[r2SCAN+rVV10] hydroxylated wurtzite ZnO(0001) (5.6 bridging OH/nm²), surface Zn atom (bonded to 4 O; 1.3 Å below the adsorbate-free surface's top heavy atom; one of 2 alike) beside reacted HF (split into F (on Zn) and H (on O)), coverage = 0.92/nm2 (remark: the slab has an unscreened polarization field; other products may be lower): shortest bond length Zn-O = 1.96 Å, longest bond length Zn-O = 2.10 Å
[r2SCAN+rVV10] InGaZnO4 (amorphous, 6.9 surface OH per nm²), surface Zn atom (bonded to 3 O, and to O of the adsorbate; 0.9 Å below the adsorbate-free surface's top heavy atom) beside the adsorbed product of the step O-AlMeCl* + H2O → O-AlCl(OH)* + CH4 (earlier: AlMe2Cl monomer binds at O-H and loses Me as CH4), coverage = 0.86/nm2 (remark: one small patch, and a learned potential made the glass; the surface is metastable, as it has a lower form; the product may have lower forms): shortest bond length Zn-O = 1.85 Å, longest bond length Zn-O = 2.02 Å, bond length Zn-O (to the adsorbate) = 2.19 Å